Simulation summary

compound; method; remark; result
a-Si0.95La0.05O1.44N0.36; a learned potential; -; "density (d) 2.652 g/cc; atomic number density 72.44 atoms/nm³; average cation coordination number 4.122"
a-In2O3–Ga2O3–ZnO–SiO2 (40.3 mol% In2O3, 21 mol% Ga2O3, 24.2 mol% ZnO, 14.5 mol% SiO2); r2SCAN+rVV10; a learned potential made the glass; "mass per unit volume 5.914 g/cc; tensile modulus 107 GPa; average cation coordination number 4.98; mean bond distance 2.036 Å; energy of formation ΔE_f -1.94 eV atom⁻¹"
a-Ge30Si12As28Se30 (at.%); r2SCAN+rVV10; a learned potential made the glass; "mass per unit volume 4.504 g/cc; tensile modulus 34.4 GPa; mean coordination number ⟨r⟩ 3.13; mean bond distance 2.443 Å; energy of formation ΔE_f -0.0516 eV atom⁻¹"
a-Al2O3–HfO2–Ta2O5 (36.5 mol% Al2O3, 54 mol% HfO2, 9.5 mol% Ta2O5); r2SCAN+rVV10; a learned potential made the glass; "mass per unit volume 6.629 g/cc; tensile modulus 147 GPa; average cation coordination number 5.43; mean bond distance 1.961 Å; energy of formation ΔE_f -3.39 eV atom⁻¹"
amorphous Si30Se40S30; r2SCAN+rVV10; a learned potential made the glass; "mass per unit volume 2.711 g/cc; tensile modulus 12.5 GPa; mean coordination number ⟨r⟩ 2.60; mean bond distance 2.225 Å; energy of formation ΔE_f -0.454 eV atom⁻¹"
a-TiO2–ZrO2–Ta2O5–TeO2 (23.3 mol% TiO2, 16.9 mol% ZrO2, 5.8 mol% Ta2O5, 54 mol% TeO2); r2SCAN+rVV10; a learned potential made the glass; "mass per unit volume 5.412 g/cc; tensile modulus 70.4 GPa; average cation coordination number 4.97; mean bond distance 1.989 Å; energy of formation ΔE_f -2.21 eV atom⁻¹"
amorphous Al42Hf36Y22 oxide; r2SCAN+rVV10; a learned potential made the glass; "mass per unit volume 6.226 g/cc; tensile modulus 137 GPa; average cation coordination number 5.59; mean bond distance 2.054 Å; energy of formation ΔE_f -3.57 eV atom⁻¹"
a-TiO2–BaO (84 mol% TiO2, 16 mol% BaO); r2SCAN+rVV10; a learned potential made the glass; "mass per unit volume 4.212 g/cc; tensile modulus 95.8 GPa; average cation coordination number 6.10; mean bond distance 2.153 Å; energy of formation ΔE_f -3.34 eV atom⁻¹"